Formula, Space group, Case, Functional, Result
monoclinic YCa2SrSe4, "P2/m, monoclinic", -, r2SCAN+D3(BJ), density of states within about 0.4 eV of the Fermi level 0.265 states/eV per atom
SrGa2O4, Ama2, "N substituting for O (site 1 of 3), 1 in 24", PBEsol, substitution energy 5.07 eV